According to LAK on r2SCAN geometries, the 96 O atoms in amorphous In-Zn oxide (In:Zn = 2:1) (defect-free, quenched sample 3) (remark: such values missed their lab check; a learned potential made the glass) has an absolute oxygen-17 quadrupolar coupling C_Q averaged over all oxygen atoms of 2.44 MHz, a mean abs(C_Q) of ¹⁷O (23 sites, O–metal CN = 3) of 3.55 MHz and a mean abs(C_Q) of ¹⁷O (72 sites, O–metal CN = 4) of 2.09 MHz.

At the r2SCAN with semicore states level, the 102 O atoms in amorphous In-Ga-Zn-O (In:Ga:Zn = 3:2:1) (defect-free, melt-quenched sample 6) (remark: such values missed their lab check; a learned potential made the glass) shows an absolute oxygen-17 quadrupolar coupling C_Q averaged over all oxygen atoms of 3.93 MHz, a mean abs(C_Q) of ¹⁷O (56 sites, O–metal CN = 3) of 5.04 MHz and a mean abs(C_Q) of ¹⁷O (44 sites, O–metal CN = 4) of 2.60 MHz.

According to r2SCAN with semicore states, the 108 O atoms in amorphous In-Ga oxide (In:Ga = 1:1) (defect-free, quenched sample 7) (remark: such values missed their lab check; a learned potential made the glass) has an absolute oxygen-17 quadrupolar coupling C_Q averaged over all oxygen atoms of 4.37 MHz, a mean abs(C_Q) of ¹⁷O (79 sites, O–metal CN = 3) of 4.98 MHz and a mean abs(C_Q) of ¹⁷O (29 sites, O–metal CN = 4) of 2.70 MHz.

According to r²SCAN, amorphous In-Ga-Zn oxide (In:Ga:Zn = 10:1:1) (defect-free) (remark: such values missed their lab check; a learned potential made the glass) has a per-sample mean magnitude of the ¹⁷O nuclear quadrupole coupling constant C_Q, averaged across 7 quenched samples of 3.10 MHz, a site-averaged absolute NQCC (C_Q) of O-17, minimum among 7 quenched structures of 2.95 MHz, a mean ¹⁷O QCC magnitude (C_Q, highest of 7 quenched configurations) of 3.32 MHz, a 1σ sample-to-sample spread in the mean absolute ¹⁷O quadrupolar coupling constant C_Q across 7 quenched samples of 0.12 MHz, a mean size of the quadrupole coupling C_Q of ⁶⁷Zn, mean over 7 quenched samples of 21.6 MHz and a mean size of the quadrupole coupling C_Q of ⁶⁷Zn, lowest of 7 quenched samples of 15.8 MHz.

According to r2SCAN with semicore states, the 96 O atoms in amorphous Ga-Zn-O with Ga:Zn = 2:1 (defect-free, melt-quenched sample 3) (remark: such values missed their lab check; a learned potential made the glass) has an absolute oxygen-17 quadrupolar coupling C_Q averaged over all oxygen atoms of 4.68 MHz, a mean abs(C_Q) of ¹⁷O (73 sites, O–metal CN = 3) of 5.09 MHz and a mean abs(C_Q) of ¹⁷O (21 sites, O–metal CN = 4) of 3.10 MHz.

At the LAK on r2SCAN geometries level, the 84 O atoms in amorphous In-Zn oxide (In:Zn = 1:2) (defect-free, quenched sample 5) (remark: such values missed their lab check; a learned potential made the glass) shows an absolute oxygen-17 quadrupolar coupling C_Q averaged over all oxygen atoms of 2.40 MHz, a mean abs(C_Q) of ¹⁷O (9 sites, O–metal CN = 3) of 3.82 MHz and a mean abs(C_Q) of ¹⁷O (73 sites, O–metal CN = 4) of 2.25 MHz.

At the r2SCAN with semicore states level, the 108 O atoms in amorphous In-Ga-O with In:Ga = 1:2 (defect-free, melt-quenched sample 8) (remark: such values missed their lab check; a learned potential made the glass) shows an absolute oxygen-17 quadrupolar coupling C_Q averaged over all oxygen atoms of 4.81 MHz, a mean abs(C_Q) of ¹⁷O (3 sites, O–metal CN = 2) of 4.72 MHz, a mean abs(C_Q) of ¹⁷O (87 sites, O–metal CN = 3) of 5.21 MHz and a mean abs(C_Q) of ¹⁷O (18 sites, O–metal CN = 4) of 2.94 MHz.

At the r2SCAN with semicore states level, the 102 O atoms in amorphous In-Ga-Zn oxide (In:Ga:Zn = 2:3:1) (defect-free, quenched sample 7) (remark: such values missed their lab check; a learned potential made the glass) shows an absolute oxygen-17 quadrupolar coupling C_Q averaged over all oxygen atoms of 4.24 MHz, a mean abs(C_Q) of ¹⁷O (3 sites, O–metal CN = 2) of 4.99 MHz, a mean abs(C_Q) of ¹⁷O (69 sites, O–metal CN = 3) of 4.83 MHz and a mean abs(C_Q) of ¹⁷O (30 sites, O–metal CN = 4) of 2.80 MHz.

According to LAK on r2SCAN geometries, the 102 O atoms in amorphous Ga-Zn-O with Ga:Zn = 5:1 (defect-free, melt-quenched sample 6) (remark: such values missed their lab check; a learned potential made the glass) has an absolute oxygen-17 quadrupolar coupling C_Q averaged over all oxygen atoms of 4.82 MHz, a mean abs(C_Q) of ¹⁷O (93 sites, O–metal CN = 3) of 4.95 MHz and a mean abs(C_Q) of ¹⁷O (8 sites, O–metal CN = 4) of 3.17 MHz.